DFT results

formula; space group; method; result
soda ash; C2/m, No. 12; PBE; calculated direct gap E_g^dir 3.87 eV
KCuHfTe3; Cmcm; HSE06; calculated direct gap E_g^dir 0.32 eV
Au3LuTe3; R-3c, No. 167; r2SCAN+rVV10; formation energy from the elements -0.36 eV atom⁻¹
H12MnO12V3; P1, No. 1; r2SCAN+U+rVV10; "maximum magnetic moment on an individual atom 3.46 μB; magnetisation μ_0M 0.56 T; min(E_non-FM) − E_FM 2 meV per magnetic atom"
Lu2RhZn; Fm-3m, No. 225; PBE; volume 20.0 Å³ per atom
CsNbCl3; P63/mmc; r2SCAN+rVV10; formation energy from the elements -1.81 eV atom⁻¹
BaMnSi2O6; Pmn21; r2SCAN+U; decomposition energy (negative if stable) 68 meV per atom
Nb2B3; P4/mbm; PBE; volume 12.0 Å³ per atom
FeO4SmSr; I4mm, No. 107; r2SCAN linear response; "magnon bandwidth from linear-response theory 104 meV; linear-response Curie–Weiss temperature Θ_CW -818 K; linear-response magnon speed 43.0 km s⁻¹"
Ge2MgO6Pb; C2/c, No. 15; r2SCAN+rVV10; formation energy from the elements -2.04 eV atom⁻¹
Ag3PS3; R3m; r2SCAN+D4; crystallographic density D_x 5.27 g/cc
AsHgLiO4; I-4, No. 82; r2SCAN; volume 14.7 Å³ per atom
Au2Cl4Pb; P-1, No. 2; HSE06; volume 30.9 Å³ per atom
Bi2Ni6O11; P-1, No. 2; r2SCAN+U; formation energy from the elements -1.09 eV atom⁻¹
Br4PbRa; R-3m, No. 166; vdW-DF-cx; "crystallographic density D_x 5.81 g/cc; decomposition energy (negative if stable) 48 meV per atom"
Co2MnSe4; Fd-3m; r2SCAN+rVV10; "crystallographic density D_x 6.24 g/cc; decomposition energy (negative if stable) 30 meV per atom; crystal binding energy relative to isolated atoms 3.95 eV atom⁻¹"